rev-vdW-DF2 run on MoO2Cl2* → MoOCl2* + O* on the Si-terminated tetragonal MoSi2(112) surface (remark: this method puts whole depositions too far uphill) finished: ΔE_rxn (species adsorbed separately) = -0.43 eV